Calculated properties

crystal, system, method, remark, reaction energy per added molecule (from 0 to 0.8 per nm²) [eV]
amorphous HfO2 surface bearing 6.7 OH groups per nm², "inhibitor layer of FC6H4NH2 (bound by FC6H4NH2 + OH* → C6H5NF* + H2O), surface cell area 1.19 nm²", ωB97M-V//r2SCAN+rVV10, r2SCAN+rVV10 missed its lab check on layers' densities and losses; one patch of a glass that a learned potential made, 0.19